Computed values

| formula | case | method | remark | result |
|---|---|---|---|---|
| nitrogen on the oxygen site near the interface of a-Al<sub>2</sub>O<sub>3</sub> on a-InGaZnO<sub>4</sub> | at a depth of 6.5 Å in amorphous InGaZnO<sub>4</sub> from interface 1 | HISS | one site in one model; the glass itself may hold the carrier; includes a wider rearrangement of the stack; an unsure charge correction; its depth differs with its charge; the same calculation in HSE06 missed its lab check | (+5/+3) charge transition level above the VBM of amorphous InGaZnO<sub>4</sub> 2.67 eV; (+5/+2) charge transition level above the VBM of amorphous InGaZnO<sub>4</sub> 2.62 eV |
| interstitial oxygen near the interface between amorphous HfO<sub>2</sub> and the underlying amorphous InGaZnO<sub>4</sub> | 0.8 Å into amorphous HfO<sub>2</sub> from interface 2, bonded to 1 Hf + 1 In + 1 O at charge 0 and to 3 Hf + 1 In at charge -2 | r2SCAN meta-GGA | one site in one model; a metastable level in HSE06; the same calculation in HSE06 missed its lab check | (0/-1) charge transition level above the VBM of amorphous InGaZnO<sub>4</sub> 1.30 eV |
| O vacancy with 2 N in place of 2 O beside it near the interface of amorphous SiO<sub>2</sub> on amorphous InGaZnO<sub>4</sub> | at a depth of 1.6 Å in amorphous SiO<sub>2</sub> from interface 1 | TASK | one site in one model; includes a wider rearrangement of the stack; the same calculation in HSE06 missed its lab check | (+3/+1) charge transition level above the VBM of amorphous InGaZnO<sub>4</sub> 1.04 eV; (+1/0) charge transition level above the VBM of amorphous InGaZnO<sub>4</sub> 1.36 eV |